First-principles data

Crystal & Space group & Case & Theory & Remark & Result \\
\hline
AlGa$_3$In$_2$Sb$_6$ & P$\bar{4}$m2 & - & PBEsol+D3(BJ) & doubtful: it includes the strain energy of another functional's geometry & formation energy -0.01 eV/atom \\
MgLa2ZrO6 & P21/c & (010) surface, 5.8 Å film & HSE06 & - & surface energy 1.11 J/m2 \\
Pb$_4$MgS$_2$Se$_3$ & Cm & In at the Pb position (site 4 of 4), substituted fraction x = 1/12 & r2SCAN & - & substitution energy 0.66 eV \\
Ba$_2$SeTe & Pmmn & (010)-oriented surface, 10.2 Å thick film & LDA & - & ionization potential 4.14 eV \\
Cs5F4Cl & C2/m & neutral H interstitial, 30-atom cell & r2SCAN & doubtful & net spin moment of the cell 1 μB \\
L12 Ni$_3$Ge & - & (111)-oriented surface, 4.1 Å thick film & r2SCAN & - & surface energy 1.77 J/m2 \\
Al$_3$Pt$_{12}$Nb & P4/mmm & Si at the Al position (site 2 of 2), substituted fraction x = 1/6 & PET-OMAD-S (machine-learned potential) & - & substitution energy 1.21 eV \\
Ti2ZnAl3 & P63/mmc & (10-10) surface, 13.3 Å film & r2SCAN & - & theoretical band gap 0.00 eV \\
Cs2HfBr2Cl3I & Fmm2 & - & vdW-DF-cx & - & formation energy -2.17 eV/atom \\
ZnCuMo2O8 & P-1 & - & r2SCAN & - & largest spin moment on one atom 0.646 μB; median energy of the optical transitions 5.443 eV \\
Sn$_2$Ag$_8$Mg & C2/m & (110)-oriented surface, 11.8 Å thick film & HSE06 & doubtful: it includes the strain energy of another functional's geometry & surface energy 0.88 J/m2 \\
AlCu$_2$Ni$_3$ & P$\bar{3}$m1 & (0001)-oriented surface, 12.3 Å thick film & r2SCAN & - & density of states within about 0.2 eV of the Fermi level 0.875 states/eV per atom \\
FePt2 & - & (10-10) film, about 15 Å thick & HSE06 & - & density of states within about 0.2 eV of the Fermi level 0.343 states/eV per atom; spin polarisation near the Fermi level -28.64 %; largest spin moment on one atom 3.669 μB \\
TiMoSe4 & - & sheet & r2SCAN & - & density of states within about 0.4 eV of the Fermi level 0.541 states/eV per atom \\
Ga$_4$CoRh$_3$ & P4/mmm & (110)-oriented surface, 4.2 Å thick film & PBEsol & - & work function 4.82 eV \\
In$_6$Rh & P4/mmm & - & BLYP & doubtful: it includes the strain energy of another functional's geometry & formation energy 0.00 eV/atom \\
GaSc$_3$O$_6$ & R$\bar{3}$ & Hf at the Sc position, substituted fraction x = 1/12 & HSE06 & - & substitution energy 2.69 eV \\
Zn$_2$Pd$_2$Ca & I4/mmm & - & r2SCAN & - & volume 18.5 Å³/atom \\
CoUSrBaO$_6$ & F$\bar{4}$3m & - & MACE-MPA-0 (machine-learned potential) & doubtful: the cell and its end members may not have kept one structure & energy of mixing from Ba2UCoO6 and Sr2UCoO6 in the Fm-3m structure 3.772 meV/atom \\
LaCoGa6 & P4/mmm & - & r2SCAN & - & lattice constant a 4.226 Å; lattice constant c 8.017 Å \\
Zr2PtSi2 & P4/mbm & (100) surface, 12.7 Å film & PET-OMat-S (machine-learned potential) & - & surface energy 1.83 J/m2 \\
Ag$_2$S$_3$ & Fdd2 & (100)-oriented surface, 12.0 Å thick film & LDA & - & electron affinity 4.69 eV \\
Zn$_3$Cd$_3$Mg$_2$S$_8$ & Pm & neutral Cd vacancy (site 1 of 3), 32-atom supercell & r2SCAN & - & mean outward shift of the defect site's first shell of neighbours -0.064 Å; largest shift of a host atom 0.137 Å \\
CrVTi$_4$N$_6$ & C2/m & - & r2SCAN & - & density of states within about 0.4 eV of the Fermi level 0.435 states/eV per atom; spin polarisation near the Fermi level 12.05 %; largest spin moment on one atom 2.404 μB \\
HfZrTi2N4 & P4mm & Nb substituting for Ti (site 2 of 2), 1 in 8 & TM & doubtful: it includes the strain energy of another functional's geometry & substitution energy 1.20 eV \\
Co2AlGe & P4/mmm & neutral Ge vacancy, 32-atom cell, from the pure elements & LDA & doubtful: it includes the strain energy of another functional's geometry & formation energy 1.75 eV \\
Pt$_2$Nb & Immm & - & r2SCAN & - & density of states within about 0.2 eV of the Fermi level 0.528 states/eV per atom; mean Fermi velocity 6.404 10⁵ m/s \\
Hf2V2C3 & C2/m & (001) surface, 14.9 Å film & HISS & - & density of states within about 0.2 eV of the Fermi level 0.140 states/eV per atom; spin polarisation near the Fermi level 50.39 %; largest spin moment on one atom 1.351 μB \\
In$_2$Ni$_2$Ca & I4/mmm & (100)-oriented surface, 8.6 Å thick film & vdW-DF & - & density of states within about 0.2 eV of the Fermi level 0.675 states/eV per atom \\
La$_8$Cd$_3$Mg$_3$Ge$_2$ & I4/mmm & - & HSE06 & doubtful: it includes the strain energy of another functional's geometry & formation energy -0.42 eV/atom \\
Mg2Cr2O7 & C2/m & (110) surface, 9.9 Å film & HSE06 & - & magnetic moment 0.18 μB/atom \\
Al$_2$Ga$_5$InN$_8$ & C222 & neutral Ga vacancy (site 2 of 3), 32-atom supercell & PBEsol & - & theoretical gap between filled and empty levels 0.182 eV \\